Crystal	Space group	Case	Method	Result
YB12	Fm-3m	(001) surface, 7.5 Å film	PBE	mean distance to the nearest neighbour 1.754 Å; distance between the film's outermost nuclei 6.014 Å; shortest distance between two atoms 1.654 Å
TiSnSe4	Imma	(110) surface, 10.4 Å film	PBEsol	mean distance to the nearest neighbour 2.511 Å; distance between the film's outermost nuclei 8.653 Å; shortest distance between two atoms 2.398 Å
TiPtSi(110) surface	F-43m, cubic	8.3 Å thick layer	PBE	mean distance to the nearest neighbour 2.482 Å; distance between the film's outermost nuclei 6.298 Å; shortest distance between two atoms 2.422 Å
Ge2SiC(11-20) surface	P3m1, trigonal	8.7 Å thick layer	PBEsol	mean distance to the nearest neighbour 2.096 Å; distance between the film's outermost nuclei 8.845 Å; shortest distance between two atoms 1.751 Å
yttrium platinum antimonide (YPtSb)	F-43m, cubic	(110) slab, 13.9 Å thick layer	PBEsol	mean distance to the nearest neighbour 2.764 Å; distance between the film's outermost nuclei 11.79 Å; shortest distance between two atoms 2.659 Å
LaPd2Sb2(100) surface	P4/nmm, tetragonal	7.1 Å thick layer	PBE	mean distance to the nearest neighbour 2.777 Å; distance between the film's outermost nuclei 5.377 Å; shortest distance between two atoms 2.575 Å
HfZrTiS6	R3, rhombohedral	two-dimensional (2D) nanosheet, 2-layer	r²SCAN+D3(BJ)	mean distance to the nearest neighbour 2.466 Å; height between the outermost atoms 8.674 Å; mean spacing of the layers 5.822 Å
Hg2AsI(11-20) surface	R3m, rhombohedral	8.9 Å thick layer	LDA	mean distance to the nearest neighbour 2.567 Å; distance between the film's outermost nuclei 7.348 Å; shortest distance between two atoms 2.460 Å
CoNi2Si6(11-20) surface	P-3m1, trigonal	3.8 Å thick layer	PBEsol	mean distance to the nearest neighbour 2.284 Å; distance between the film's outermost nuclei 2.070 Å; shortest distance between two atoms 2.264 Å
PtNiSi2	-	thin (010)-oriented layer, about 12 Å thick, orientation given in the ordered crystal's axes, with cobalt in place of the outermost platinum	PBE	mean distance to the nearest neighbour 2.282 Å; height between the outermost atoms 9.835 Å; distance from a replaced site to the nearest atom of the rest of the film 2.233 Å
SnSb	Pmna	(100) surface, 9.0 Å film	PBEsol	mean distance to the nearest neighbour 2.988 Å; distance between the film's outermost nuclei 5.943 Å; shortest distance between two atoms 2.981 Å
cuprite-type disilver oxide(111) surface	Pn-3m, cubic	5.4 Å thick layer	LDA	mean distance to the nearest neighbour 2.019 Å; distance between the film's outermost nuclei 4.089 Å; shortest distance between two atoms 1.993 Å